First-principles data

We ran r2SCAN + SOC on α-tungsten monoboride (remark: not checked against measurements) and found that its total Fermi surface area, summed over both spins is 28.1 Å⁻², its mean Fermi velocity v_F is 7.26 ×10⁵ m/s and its DOS at E_F is 0.283 states/(eV atom).

We ran RPBE on rescaled PBEsol geometries on the solute element Sn at the (111)-oriented free surface of cobalt metal [#225] (unreconstructed stepped (332) slab, type-B close-packed step edge with a triangular microfacet, terraces 11.3 Å across, 7.3 Å of step per Sn atom) (remark: the same calculation in r2SCAN+rVV10 missed its lab check) and found that its step binding energy (most stable step site vs. most stable terrace site, positive if the step is favored) is 0.38 eV, its change in step formation energy per unit length when Sn moves from a terrace site to a step site is -50 meV/Å, its log10 of the step-to-terrace site occupancy ratio (most stable site of each, dilute Boltzmann estimate at 25 °C) is 6.4, its log10 of the step-to-terrace site occupancy ratio (most stable site of each, dilute Boltzmann estimate at 200 °C) is 4.0 and its log10 of the step-to-terrace site occupancy ratio (most stable site of each, dilute Boltzmann estimate at 400 °C) is 2.8.

We ran binary-encounter-Bethe (BEB) theory on G0W0 levels//ωB97X-D3(BJ) on gaseous AlCl2(dmp) (name: dichloro(3-dimethylaminopropyl)aluminium) (remark: not checked against measurements) and found that its total electron impact ionisation cross-section at 10 eV is 0.0339 Å², its total electron impact ionisation cross-section at 12 eV is 0.713 Å², its total electron impact ionisation cross-section at 15 eV is 3.70 Å², its total electron impact ionisation cross-section at 20 eV is 9.68 Å², its total electron impact ionisation cross-section at 30 eV is 18.2 Å² and its total electron impact ionisation cross-section at 50 eV is 25.0 Å².

When a C atom (bonded to 3 H and C; one of 8 alike) of intact adsorbed Hf(NEt2)4 on Mo(110) (clean surface) (areal coverage of 0.65 per square nanometer) is calculated with r2SCAN on r2SCAN+rVV10 geometries, the Bader charge on C in the ground state is -0.04 e, the net Bader charge of the core-ionized carbon atom, core-hole charge included is -1.14 e, the core-hole-induced increase in the adsorbate's Bader electron count (overestimates CT) is 0.56 and the highest minus lowest initial-state C 1s core-level shift (CLS) among like atoms is 0.40 eV.